Compound, Symmetry, Functional, net magnetic moment μ [μB per atom]
SrMnO2, Cmcm, r2SCAN+rVV10, 0.00
Sr2YVO6, "P21/c, no. 14", r²SCAN, 0.00
BaBeO2, Cmce, r²SCAN, 0.00
Rb2CuRhI6, "Fm-3m, no. 225", r2SCAN+rVV10, 0.00
Na4Fe7O12, "C2, no. 5", r2SCAN+U, 1.13
Na2V4O11, C2/m, r2SCAN+rVV10, 0.00
Li2SrThO4, "Pmc21, no. 26", r²SCAN, 0.00
Fe6N, "C2/m, no. 12", r²SCAN, 2.30
GeOsS, "Pmn21, no. 31", r²SCAN, 0.00
LaAgSb2, P4/nmm, r2SCAN+rVV10, 0.00
K2CoVO4(OH), "P21, no. 4", r2SCAN+U, 0.00
RuB, P63/mmc, r²SCAN, 0.00